Computed values

## Bi1 Cd1 Cl1 S2 (space group C2/m, monoclinic)
r2SCAN results
mean electron effective mass: 0.37 m_e

## PbCdSn2Se3S (space group Cm)
PBEsol results
remark: doubtful: the gap is so narrow that the bands may be inverted
mean electron effective mass: 0.18 m_e

## Hg1 Se1 (space group Pnma, orthorhombic), 2D form, 1-layer-thick film
r2SCAN+D3(BJ) results
remark: doubtful: it relaxed to a cell whose proportions differ from the given one's by over 8%
mean electron effective mass: 0.34 m_e

## O8 Rb2 Se2 Sr1 (space group R3̄m, rhombohedral)
PBEsol results
mean electron effective mass: 0.51 m_e

## Mg2CdZn2Se5 (space group Imm2)
PBEsol results
mean electron effective mass: 0.12 m_e

## Cd1 Hg2 S3 (space group Cc, monoclinic)
r2SCAN results
mean electron effective mass: 0.04 m_e

## Br2 Cd1 Cl4 Rb1 Sb1 (space group C2, monoclinic)
optPBE-vdW results
remark: doubtful
mean electron effective mass: 1.14 m_e

## SiCN2 (space group Pmn21)
vdW-DF3-opt1 results
mean electron effective mass: 0.63 m_e

## Pb2Sn2Se3Te (space group Amm2)
r2SCAN+rVV10 results
mean electron effective mass: 0.23 m_e

## ScAlAs2S8 (space group P-4)
r2SCAN+D3(BJ)-ATM results
mean electron effective mass: 0.69 m_e

## Al4 As1 In1 N4 (space group I4̄, tetragonal)
PBEsol results
mean electron effective mass: 0.20 m_e

## Br2 Ca1 H2 O2 Pb1 (space group Cm, monoclinic)
HLE16 results
remark: doubtful
mean electron effective mass: 0.82 m_e

## Cd1 Mg1 O4 Zn2 (space group I4̄m2, tetragonal)
HSEsol results
mean electron effective mass: 0.23 m_e

## Al2 Ga2 N1 P3 (space group P3m1, trigonal)
r2SCAN results
mean electron effective mass: 0.19 m_e

## Hf1 S3 Se3 Zr2 (space group R3, rhombohedral)
LDA results
mean electron effective mass: 0.55 m_e

## Ac1 B1 Li2 S4 (space group I4̄2m, tetragonal)
r2SCAN+D3(BJ)-ATM results
mean electron effective mass: 0.44 m_e

## Cs2 Mn1 O4 Rb1 (space group Imm2, orthorhombic)
r2SCAN results
remark: doubtful
mean electron effective mass: 5.29 m_e

## ordered HfS₁.₆Se₀.₄ (space group C2/m, monoclinic)
rVV10 results
remark: doubtful
mean electron effective mass: 0.61 m_e

## Cl1 Fe1 O4 W1 (space group P4/nmm, tetragonal), 2D form, number of layers: 2
r2SCAN results
remark: not the ground state
mean electron effective mass: 1.31 m_e

## Al2 Ca1 In2 Se3 Sr1 Te5 (space group P1, triclinic)
PBEsol results
mean electron effective mass: 0.21 m_e

## Cs2 Sn1 Te4 Zn2 (space group C2/m, monoclinic)
PBEsol results
remark: doubtful
mean electron effective mass: 0.36 m_e

## Ca8BiAs3O2 (space group Amm2)
PBEsol results
mean electron effective mass: 0.24 m_e

## La2 O6 Sn1 Sr1 (space group P2₁/c, monoclinic)
N12 results
mean electron effective mass: 0.55 m_e

## Ag2 Ca1 Se2 (space group P3̄m1, trigonal)
mBEEF results
mean electron effective mass: 0.16 m_e

## La2 Na1 S1 Se3 Tl1 (space group Pm, monoclinic)
HSE06 results
remark: doubtful
mean electron effective mass: 0.66 m_e

## At1 Ca1 F1 (space group P4/nmm, tetragonal)
rVV10 results
mean electron effective mass: 0.22 m_e

## ordered Sc₀.₄In₀.₆N (space group R3m, rhombohedral)
PBEsol results
mean electron effective mass: 0.16 m_e

## Hf2 S10 Ti2 Zr1 (space group C2/m, monoclinic)
r2SCAN+D3(BJ) results
remark: doubtful
mean electron effective mass: 0.75 m_e

## B2 C2 Sr1 (space group I4/mcm, tetragonal)
LDA results
mean electron effective mass: 0.95 m_e

## Bi1 In1 S1 (space group C2/m, monoclinic), 2D form, number of layers: 3
optB88-vdW results
mean electron effective mass: 0.16 m_e

## Al3 N6 Sc2 Y1 (space group P2/m, monoclinic)
PBEsol results
mean electron effective mass: 0.26 m_e

## Mo3 S4 Se6 W2 (space group Cm, monoclinic)
rev-vdW-DF2 results
remark: doubtful
mean electron effective mass: 0.68 m_e